Computed values

Formula; Case; Theory; Effective coordination number of Nd; Mean bond length of Nd [Å]; Effective coordination number of Zr; Mean bond length of Zr [Å]; Effective coordination number of O; Mean bond length of O [Å]
polar Pca2₁ ZrO2 containing Nd on 6.25% of cation sites together with compensating O-site vacancies on 1.56% of O sites; zero external stress, random alloy modelled by one Zr30Nd2O63 SQS; r2SCAN+rVV10; 6.5; 2.351; 6.6; 2.144; 3.3; 2.149